Computed values

Hf6C2N3 [P-31m], single copper impurity atom; GGA-PBEsol; heat of solution of Cu on N's site: 1.60 eV; heat of solution of Cu on N's site at saturation: 2.04 eV; change of volume by one atom of Cu on N's site: 12.0 Å³